DFT (PBEsol) run on WVO₄ (Pbcn), (0 1 0) surface plane, 11.0 Å film (remark: not the ground state; doubtful) finished: E_surf = 1.6 J/m²